DFT results

According to r2SCAN with spin–orbit coupling, Rh2MnIn (Fm-3m) has a magnetic anisotropy constant K of -0.11 MJ/m³ and a magnetic anisotropy ΔE of -0.042 meV per magnetic atom.

At the r2SCAN with spin–orbit coupling level, YCrC2 (P63/mmc) shows a magnetic anisotropy constant K of 0.0097 MJ/m³ and a magnetic anisotropy ΔE of 0.0029 meV per magnetic atom.

At the r2SCAN with spin–orbit coupling level, V4NiPt5 (P4/mmm) shows a magnetic anisotropy constant K of -0.62 MJ/m³ and a magnetic anisotropy ΔE of -0.11 meV per magnetic atom.

At the r2SCAN with spin–orbit coupling level, BaMn2Al9 (P6/mmm) shows a magnetic anisotropy constant K of 0.020 MJ/m³ and a magnetic anisotropy ΔE of 0.014 meV per magnetic atom.

At the r2SCAN with spin–orbit coupling level, V12FeGa3 (Pmmm) shows a magnetic anisotropy constant K of 0.0075 MJ/m³ and a magnetic anisotropy ΔE of 0.0098 meV per magnetic atom.

At the r2SCAN with spin–orbit coupling level, HfCr3Pt12 (P4/mmm) shows a magnetic anisotropy constant K of 1.54 MJ/m³, a magnetic anisotropy ΔE of 0.78 meV per magnetic atom, a magnetic anisotropy field HK of 8.7 T, a dimensionless magnetic hardness (κ) of 3.12 and a BH_max limit of 40 kJ/m³.

At the r2SCAN with spin–orbit coupling level, SrVH2O (I4/mcm) shows a magnetic anisotropy constant K of -0.043 MJ/m³ and a magnetic anisotropy ΔE of -0.015 meV per magnetic atom.

According to r2SCAN with spin–orbit coupling, Sc6FeGe2 (P-62m) has a magnetic anisotropy constant K of -0.10 MJ/m³ and a magnetic anisotropy ΔE of -0.12 meV per magnetic atom.

According to r2SCAN with spin–orbit coupling, Sr2Co2GaC (Immm) has a magnetic anisotropy constant K of 0.22 MJ/m³ and a magnetic anisotropy ΔE of 0.081 meV per magnetic atom.

At the r2SCAN with spin–orbit coupling level, V5RhPt4 (P4/mmm) shows a magnetic anisotropy constant K of -0.56 MJ/m³ and a magnetic anisotropy ΔE of -0.099 meV per magnetic atom.

At the r2SCAN with spin–orbit coupling level, MgMnCu4Ga2 (P4/mmm) shows a magnetic anisotropy constant K of -0.018 MJ/m³ and a magnetic anisotropy ΔE of -0.012 meV per magnetic atom.

At the r2SCAN with spin–orbit coupling level, MnPd2 (Pnma) shows a magnetic anisotropy constant K of 0.32 MJ/m³ and a magnetic anisotropy ΔE of 0.090 meV per magnetic atom.

According to r2SCAN with spin–orbit coupling, K3LiNiO4 (C2/c) has a magnetic anisotropy constant K of 0.59 MJ/m³ and a magnetic anisotropy ΔE of 0.50 meV per magnetic atom.

According to r2SCAN with spin–orbit coupling, Co2ZnSn (P4/mmm) has a magnetic anisotropy constant K of 0.50 MJ/m³ and a magnetic anisotropy ΔE of 0.084 meV per magnetic atom.

At the r2SCAN with spin–orbit coupling level, MnPt9Ga2 (P4/mmm) shows a magnetic anisotropy constant K of 0.13 MJ/m³, a magnetic anisotropy ΔE of 0.15 meV per magnetic atom, a magnetic anisotropy field HK of 1.1 T, a dimensionless magnetic hardness (κ) of 1.33 and a BH_max limit of 18 kJ/m³.

At the r2SCAN with spin–orbit coupling level, ZrCr2 (Cmcm) shows a magnetic anisotropy constant K of 0.25 MJ/m³ and a magnetic anisotropy ΔE of 0.040 meV per magnetic atom.